crystal, symmetry, system, theory, remark, smallest-magnitude principal value of the ¹⁷O hyperfine tensor [MHz], principal component of A(¹⁷O) with the second-largest magnitude [MHz], ¹⁷O principal hyperfine coupling constant (largest in magnitude) [MHz], core-polarisation term of the isotropic ¹⁷O HFCC [MHz]
θ-Al₂O₃, "C2/m, monoclinic", "Mg(Al)–Va(Al), charge -1, spin 3/2, on the Al site with 4 O at a mean 1.77 Å and the Al site with 6 O at a mean 1.93 Å, about Cs symmetry, nucleus: O with 2 Al at 1.90 Å, with the most spin", DFT-HSE06, the ground state is unsure, 28.7, 28.8, -105, 37.4